MnO₃Sr₂ (space group Immm, No. 71) was studied in rigid-ion Morse (force field) (remark: doubtful: it relaxed to a cell whose proportions differ from the given one's by over 8%), where its isotropic shear modulus μ (Hill approximation) equals 35.85 GPa, its VRH-averaged elastic modulus E equals 92.90 GPa, its Poisson's ratio (Hill) equals 0.296, its polycrystalline longitudinal elastic wave velocity v_l equals 5.007 km s⁻¹, its transverse elastic wave velocity in the polycrystal equals 2.696 km s⁻¹ and its elastic Debye temperature θ_D equals 358.6 K. Within GGA-PBEsol, In₂N₄ScY (space group P2/m, No. 10) is found to have an isotropic shear modulus μ (Hill approximation) of 97.93 GPa, a VRH-averaged elastic modulus E of 249.3 GPa, a Poisson's ratio (Hill) of 0.273, a polycrystalline longitudinal elastic wave velocity v_l of 6.750 km s⁻¹ and a transverse elastic wave velocity in the polycrystal of 3.772 km s⁻¹. Within PET-OMat-S (machine-learned potential), CuSe₂W (space group P6₃mc, No. 186) is found to have an isotropic shear modulus μ (Hill approximation) of 34.75 GPa, a VRH-averaged elastic modulus E of 93.13 GPa, a C11 of 139.9 GPa, a C12 of 52.09 GPa, a C13 of 89.69 GPa and a C33 of 145.2 GPa. AlNbO₄ (aluminum orthoniobate) (space group Pnc2, No. 30) was studied in SevenNet-0 (machine-learned potential), where its isotropic shear modulus μ (Hill approximation) equals 71.67 GPa, its VRH-averaged elastic modulus E equals 191.6 GPa, its Poisson's ratio (Hill) equals 0.337, its polycrystalline longitudinal elastic wave velocity v_l equals 7.746 km s⁻¹, its transverse elastic wave velocity in the polycrystal equals 3.845 km s⁻¹ and its elastic Debye temperature θ_D equals 586.8 K. AuCaZn₃ (space group I4mm, No. 107) was studied in PET-OMAD-S (machine-learned potential), where its isotropic shear modulus μ (Hill approximation) equals 17.16 GPa, its VRH-averaged elastic modulus E equals 47.49 GPa, its C11 equals 73.05 GPa, its C12 equals 58.00 GPa, its C13 equals 66.36 GPa and its C33 equals 107.7 GPa. Within optPBE-vdW, Na₂S₄ScY (space group P2/m, No. 10) is found to have an isotropic shear modulus μ (Hill approximation) of 34.18 GPa, a VRH-averaged elastic modulus E of 83.83 GPa, a highest zone-center phonon frequency of the computed cell of 299.4 1/cm, a Poisson's ratio (Hill) of 0.226, a polycrystalline longitudinal elastic wave velocity v_l of 5.716 km s⁻¹ and a transverse elastic wave velocity in the polycrystal of 3.400 km s⁻¹. Within PET-OMAD-S (machine-learned potential), Al₂LaSc (space group Fm-3m, No. 225) is found to have an isotropic shear modulus μ (Hill approximation) of 24.67 GPa, a VRH-averaged elastic modulus E of 65.36 GPa, a C11 of 70.60 GPa, a C12 of 58.01 GPa, a C44 of 55.60 GPa and a Poisson's ratio (Hill) of 0.325. Within PET-OMat-S (machine-learned potential), CoPdGe2Si2 (space group R-3m) is found to have an isotropic shear modulus μ (Hill approximation) of 39.69 GPa, a VRH-averaged elastic modulus E of 107.1 GPa, a C11 of 174.3 GPa, a C12 of 106.3 GPa, a C13 of 86.13 GPa and a C33 of 160.4 GPa.